| formula | symmetry | case | experimental value | theory | remark | γ_surf [J/m2] |
|---|---|---|---|---|---|---|
| beta-tin-type InSb | - | (100) surface plane, film 11.6 angstroms in thickness | - | DFT (PBEsol) | - | 0.36 |
| Ni3Sn2Sb2 | C2/m | (001) surface, 15.1 Å film | - | MACE-MPA-0 (machine-learned potential) | - | 0.59 |
| trigonal CGeSi6 | No. 156 | (11-20) surface plane, film 3.7 angstroms in thickness | - | DFT (PBE) | - | 0.62 |
| trigonal Te | - | (0001) surface plane, film 6.0 angstroms in thickness | - | SCAN | doubtful: it includes the strain energy of another functional's geometry | 0.25 |
| Mg2LaTaO6 | R-3 | (11-20) surface, 8.4 Å film | - | DFT (PBEsol) | - | 0.99 |
| MgO | - | (001) surface plane, film 8.5 angstroms in thickness | surface energy = 1.2 J/m² (rock-salt, (001) face) | rigid-ion Morse (force field) | - | 1.11 |
| orthorhombic WMoSi4 | No. 67 | (110) surface plane, film 3.9 angstroms in thickness | - | DFT-LDA | doubtful: it includes the strain energy of another functional's geometry | 2.88 |
| trigonal GeSiCSn | No. 156 | (11-20) surface plane, film 3.7 angstroms in thickness | - | PET-OMAD-S (machine-learned potential) | - | 0.92 |
| YTiGe | P4/nmm | (100) surface, 8.0 Å film | - | DFT (PBEsol) | - | 1.72 |
| bcc Fe | No. 229 | (001) surface plane, film 7.0 angstroms in thickness | Fe (α (bcc), Im-3m): mean surface energy = 2.2 J/m² | DFT (PBE) | doubtful: it includes the strain energy of another functional's geometry | 2.61 |
| trigonal TlIn2P3 | No. 156 | (11-20) surface plane, film 6.3 angstroms in thickness | - | MACE-MPA-0 (machine-learned potential) | - | 0.50 |
| monoclinic CoPdGeSi | No. 4 | (001) surface plane, film 14.1 angstroms in thickness | - | DFT (PBEsol) | - | 1.07 |
| orthorhombic FeAsCl | No. 31 | (010) surface plane, film 5.7 angstroms in thickness | - | DFT (PBEsol) | doubtful | 1.83 |
| orthorhombic FeTe2 | - | (110) surface plane, film 11.9 angstroms in thickness | - | DFT (PBEsol) | doubtful | 1.10 |
| hexagonal HfZrN2 | No. 187 | (11-20) surface plane, film 4.8 angstroms in thickness | - | DFT (PBEsol) | doubtful: it includes the strain energy of another functional's geometry | 2.79 |
| orthorhombic TiNiSi | - | (010) surface plane, film 5.4 angstroms in thickness | - | DFT-LDA | doubtful: it includes the strain energy of another functional's geometry | 3.06 |